First-principles data

Q: What does HSE06-D3(BJ)//r2SCAN+rVV10 give for the reaction B(CH3)3(g) → B(CH3)2* + CH3* (dissociative adsorption) at two bonded surface atoms (bare C and bare C) on otherwise hydrogen-terminated diamond(110) (1.07 nm² surface cell) (remark: not checked against measurements)?
A: The precursor-state adsorption energy before reaction (negative = bound) is -0.43 eV and the E(product) − E(separated reactants) is -0.90 eV.

Q: What does PBEsol on HSE06 geometries give for the Y_Zr–Ga_Hf complex in ordered Hf0.5Zr0.5O2 (Pc) (polar orthorhombic phase, Hf and Zr in alternate (001) planes, charge -1, spin 1/2, about C1 symmetry, nucleus: O with 2 Hf at 2.03 to 2.23 Å and 1 Zr at 2.18 Å, 2.51 Å from the atom with the most spin) (remark: this charge is never the stable one; the sign means little, as η is near 1)?
A: The eQV_zz/h at the ¹⁷O nucleus is 1.93 MHz.

Task: estimate the r2SCAN+rVV10 result for polar orthorhombic (Pca21) ZrO2 with uncompensated vacancies on 1.56% of the O sites ((001) film at 0% biaxial strain, Zr32O63 cell, uniform polarization reversal with the polar and spacer layers swapping roles).
Answer: volume per cation at the transition state 33.97 Å3 and theoretical E_gap (at the transition state) 1.62 eV

Q: What does transition-state theory on RPBE//r2SCAN+rVV10 give for the etch step (*O)3SiF + HF(g) → (*O)2SiF2 + *OH (HF breaking the Si-O back bond; biaxially strained by -4%) on α-cristobalite SiO2(101) with 4.9 single silanols per nm² (1.50 nm² cell) (remark: r2SCAN+rVV10 missed its lab check on barriers)?
A: The log10 of the elementary-step rate per free surface site in s⁻¹ from the gas at p = 1 Torr and T = 25 °C is -20.2, the log10 of the elementary-step rate per free surface site in s⁻¹ from the gas at p = 1 Torr and T = 250 °C is -10.5, the log10 of the elementary-step rate per free surface site in s⁻¹ from the gas at p = 1 Torr and T = 600 °C is -5.3, the log₁₀[k(25 °C)/s⁻¹] for reaction from the adsorbed complex is -15.8, the log₁₀[k(250 °C)/s⁻¹] for reaction from the adsorbed complex is -3.7 and the log₁₀[k(600 °C)/s⁻¹] for reaction from the adsorbed complex is 2.7.